{"compound": "trigonal ZrAs2O6F2", "space_group": "P-3m1", "system": "P = 2 GPa", "method": "r²SCAN+D3(BJ)", "remark": "doubtful: two programs disagree under rVV10", "lowest optical phonon at the zone centre (negative if imaginary) [cm⁻¹]": 25.39}
{"compound": "orthorhombic Sr2MgSb2", "space_group": "Cmc21", "system": "-1.6% strain applied along the [001] axis", "method": "DFT-r2SCAN", "lowest optical phonon at the zone centre (negative if imaginary) [cm⁻¹]": 61.44}